DFT results

compound	space group	system	method	remark	result	measured
C12H11Cl3CoN6	P-1	at 3 GPa	SCAN0	-	computed band gap 4.6 eV	-
cadmium manganite (CdMn2O4)	Imma	-	r2SCAN+rVV10	-	mh* (harmonic average over directions) 0.953 mₑ; largest on-site spin moment 4.070 μB	-
HfTaV2C4	C2/m	-	RPA@r2SCAN	-	ΔEf -0.7 eV/atom	-
VMnFeMg	F-43m	-	GGA-PBEsol	doubtful	N(E) within ~0.2 eV of EF 0.887 states/eV per atom; average electron speed at the Fermi level 2.001 10⁵ m/s; spin polarization P close to the Fermi level -80.95 %; Hill-averaged shear modulus GH 66.26 GPa; E_Hill 172.5 GPa; elastic stiffness constant C11 222.1 GPa	-
Cu3SbSe4	Pc	-	r²SCAN	-	ΔEf -0.2 eV/atom	Cu3SbSe4 (I-42m): formation enthalpy = -178.6 kJ/mol (298 K, EMF)
MgIn2Se2S2	C2	-	MACE-MPA-0+D3(BJ) (machine-learned potential)	-	Hill-averaged shear modulus GH 17.52 GPa; E_Hill 45.43 GPa; Poisson's ratio (Hill) 0.297; polycrystalline P-wave velocity 3.768 km/s; aggregate shear-wave velocity VS 2.025 km/s; Debye temperature from elastic wave velocities 226.0 K	-
Pb4MgSe3Te2	R-3m	-	PET-OMat-S (machine-learned potential)	without LO-TO splitting	highest-frequency Γ mode without LO–TO splitting 215 cm⁻¹	-
Ac2SeTeH2	P-3m1	-	GGA-PBEsol	-	ΔEf -1.4 eV/atom	-
Ti2Rh2In	P4/mbm	-	GGA-PBEsol	-	N(E) within ~0.2 eV of EF 0.750 states/eV per atom	-
Zn3CdBi	P21/m	-	r²SCAN	-	N(E) within ~0.2 eV of EF 0.324 states/eV per atom	-
Mn2B3	P63/mmc	-	r²SCAN	-	N(E) within ~0.2 eV of EF 0.470 states/eV per atom	-
SiCl4	I-43m	-	GLLB-SC	-	computed smallest direct gap 9.741 eV	-
Pd2AlSn	P21/c	under uniaxial strain of -1.6% in the [001] direction	r²SCAN	-	N(E) within ~0.4 eV of EF 0.260 states/eV per atom; strain energy per atom 1.550 meV/atom; uniaxial stress σ (positive in tension) -1.766 GPa	-
SnGe	Amm2	under uniaxial strain of -1.5% in the [100] direction	PBEsol+SOC	-	N(E) within ~0.2 eV of EF 0.403 states/eV per atom	-
CuAlF6	P-3	-	WC	doubtful: it includes the strain energy of another functional's geometry	ΔEf -2.4 eV/atom	-
Au2CuSbS4	I-42m	-	rMS-RPBEl	-	N(E) within ~0.2 eV of EF 0.297 states/eV per atom	-
PbB2ZrO6	R-3	-	r²SCAN	doubtful	me* 0.80 mₑ	-
PuNTe	P4/nmm	-	r2SCAN+D3(BJ)	-	ΔEf -1.3 eV/atom	-
Sc4AlC2Pb	P-6m2	-	LAK	-	computed band gap 0.0 eV	-
PbFe4As10O22	P-1	+1% biaxial strain in (001), no Poisson relaxation	r2SCAN+rVV10	not the ground state	magnetic moment 0.5 Bohr magnetons per atom	-
strontium nitride (Sr3N2)	P-3m1	-	r²SCAN	-	volumetric mass density 3.820 g/cm^3; mean nearest-neighbour distance 2.554 Å; a-axis length 3.889 Å; cell parameter along the c axis 9.653 Å; d_avg (Sr site to first-shell neighbours) 2.652 Å	-
Ca3Mg6Sb2NAs3	P31m	-	r²SCAN	-	ΔEf -1.0 eV/atom	-
Y2TiCu6	P6/mmm	-	PET-OMat-S (machine-learned potential)	-	compression modulus 85 GPa	-
LaSH	P-6m2	-	GGA-PBEsol	-	me* 0.37 mₑ	-
Ti2MoAl3	Cmmm	-	GGA-PBEsol	-	atomic volume 15 Å³/atom	-
ScVNO	P4/mmm	-	GGA-PBEsol	-	ΔEf -2.0 eV/atom	-
CuPt-ordered Ga2PAs	-	at 1 GPa	GLLB-SC	-	mh* (harmonic average over directions) 0.183 mₑ	-
CH3GeNO	Pnma	-	HSE06+BSE	-	EB of the lowest-lying direct exciton 2.512 eV; spectral position of the lowest-energy bright exciton 4.532 eV; BSE refractive index at 589 nm 1.698	-
In3AlN2Sb2	Amm2	-	PET-OMat-S (machine-learned potential)	-	frequency of the lowest Γ-point optical mode (negative values denote imaginary frequencies) -90.17 cm⁻¹	-
Ti3Pt4	I4/mmm	-	rMS-RPBEl	-	N(E) within ~0.2 eV of EF 0.682 states/eV per atom	-
Ir2NiCu2Al5	Cm	+3% (010) biaxial strain	GGA-PBEsol	-	N(E) within ~0.2 eV of EF 0.420 states/eV per atom; strain energy per atom 20.59 meV/atom; average of the two in-plane principal stresses (tension taken as positive) 7.256 GPa	-
VNi2Te6	C2/m	-	r2SCAN+D3(BJ)	-	N(E) within ~0.2 eV of EF 0.297 states/eV per atom; spin polarization P close to the Fermi level 22.64 %; largest on-site spin moment 1.970 μB	-